Calculated properties

At the PBE0-D3(BJ)//ωB97X-D3(BJ) level, the gas-phase dissociative electron attachment e⁻ + TiF4(OMe2) → TiF3(OMe2) + F⁻ (remark: not checked against measurements) shows a 0 K thermochemical threshold energy of 2.10 eV. According to HSE06 on r²SCAN geometries (VASP), substitutional Ge on the Ga sublattice at an anti-phase boundary on (110) in GaSb (space group F-43m) (charge state +1, relative to its bulk site) (remark: not checked against measurements) has an E_seg (1.0 Å from the fault midplane, coordinated by 1 Ga + 3 Sb) of -0.271 eV and an E_site at d = 3.3 Å from the fault center (next to 4 Sb) of 0.013 eV. According to DFT-HSE06, a divacancy (V2) (V_{C}–V_{C}) in diamond (C) (lowest-energy configuration for each charge state) (remark: the spin is unsure) has a relaxation volume ΔV_rel of the 0 charge state of -0.1 Å^3, a minimum dE_f/dε over defect orientations for biaxial tensile strain in the (001) plane, charge state 0 of -111 meV/%, a maximum dE_f/dε over defect orientations for biaxial tensile strain in the (001) plane, charge state 0 of 65 meV/%, a strain sensitivity of the defect formation energy under [110] uniaxial tensile stress, signed minimum over orientations (q = 0) of -110 meV/% and a highest slope of formation energy vs. tensile strain among defect orientations, uniaxial stress along [110], charge 0 of 83 meV/%. According to r²SCAN+rVV10, tetragonal (P4mm) BaTiO3(001) sandwiched between short-circuited Cr(001) electrodes (17 cation planes thick, ending in TiO2, bcc Cr strained to fit the film, abrupt single-domain model, planes counted from the interface that the polarization points away from) (remark: not checked against measurements) has a layer-resolved out-of-plane cation–anion polar shift (cation layer 1) of 0.08 angstrom, a layer-resolved out-of-plane cation–anion polar shift (cation layer 2) of 0.09 angstrom, a layer-resolved out-of-plane cation–anion polar shift (cation layer 3) of 0.09 angstrom, a layer-resolved out-of-plane cation–anion polar shift (cation layer 4) of 0.09 angstrom, a layer-resolved out-of-plane cation–anion polar shift (cation layer 5) of 0.10 angstrom and a layer-resolved out-of-plane cation–anion polar shift (cation layer 6) of 0.08 angstrom. At the DFT-r2SCAN level, the 12 O atoms (those within 4 Å of the defect) at interstitial H (charge -1; as H on metal; nearest metals Zn at 1.7 Å, Zn at 1.8 Å, Zn at 2.5 Å, Zn at 2.6 Å and Zn at 3.0 Å) in amorphous In-Zn-O with In:Zn = 1:3 (remark: not checked against measurements; a learned potential made the glass; usually not the lowest form at this charge; includes a lasting rearrangement of the glass; without the cell's charged background, about 0.2 eV higher per unit of positive charge) shows a mean O 1s binding energy shift in the initial-state approximation, relative to the same atoms without the defect of -0.08 eV. At the ωB97M-V//ωB97X-D3(BJ) level, the gas-phase dissociative ionization e⁻ + PEt2 → PEt + C2H5⁺ + 2 e⁻ (remark: not checked against measurements) shows a 0 K thermochemical threshold energy of 10.84 eV. According to CCSD(T)//ωB97X-D3(BJ), the gas-phase dissociative ionization e⁻ + RuO2Br → RuO2⁺ + Br + 2 e⁻ (remark: not checked against measurements; some of this molecule's thresholds have a large triples correction) has a 0 K thermochemical threshold energy of 12.65 eV. At the transition-state theory on rev-vdW-DF2//r²SCAN+rVV10 level, the reaction Ru(EtCp)2 → C14H17Ru* + H* (by C-H scission, on the surface's metal atoms; Ru(EtCp)2 = bis(ethylcyclopentadienyl)ruthenium) at a full inhibitor layer of 1,2,4-triazole (bound by triazole → C2H2N3* + ½ H2; 5.6 per nm²) on clean (100)-oriented TiN surface (in-plane cell area 1.78 nm², pressure of the gas 10 Pa) (remark: not checked against measurements; from a constrained structure, not a true saddle; the final products' energy is unknown; with estimated vibrations) shows a log10 of the site-normalized net reaction rate in s⁻¹ at 150 °C, with competing channels neglected of -33.8, a log10 of the site-normalized net reaction rate in s⁻¹ at 250 °C, with competing channels neglected of -27.5 and a log10 of the site-normalized net reaction rate in s⁻¹ at 350 °C, with competing channels neglected of -23.2. According to LAK, Nb4V2Si5 (space group Ibam) (at the r2SCAN equilibrium geometry, lattice constants ordered c < a < b) has a ballistic conductance per unit area across the (111) plane of 0.420 ×10¹⁵ S/m². According to DFT-r2SCAN, Cu migration by the interstitial mechanism in Hf (space group P63/mmc) has a Cu magnetic moment in the lowest-energy configuration of 0.0 Bohr magnetons, a defect-induced volume change upon relaxation, lowest-energy state of 17.9 Å^3 and a d_min(Cu-Hf) in the lowest-energy configuration of 2.40 angstrom. At the r²SCAN ΔSCF on r²SCAN+rVV10 geometries level, an O atom (in C9H24HfN3O3; bonded to O and C, and to Hf of the surface) of the adsorbed product of the step O-Hf(NEtMe)3* + O3 → O-Hf(NEtMe)2(NMeCHMe-OOOH)* (earlier: Hf(NEtMe)4 binds at O-H and loses NEtMe as HNEtMe) on hydroxylated m-HfO2(-111) slab with 2.3 singly coordinated and 2.3 bridge-bonded OH groups per nm² of surface (adsorption density 0.76 nm⁻²) (remark: its lab check passed, but had no case like this; the product may have lower forms; less sure, as electrons probably drifted into a level that the hole pulls down) shows an O 1s core-electron binding energy (CEBE) from the adsorbate-free substrate's vacuum level on a scale anchored to one measured line of 538.25 eV, an O 1s binding energy shift relative to the substrate peak of 3.05 eV and an O 1s core-level shift from the substrate line (final-state part only) of 0.13 eV. According to DD-RSH-CAM, B on Se's site in GeAsSe (space group Pnna) has a photoluminescence linewidth at 300 K for recombination of a valence-band hole with the defect in charge state -1 of 0.25 eV.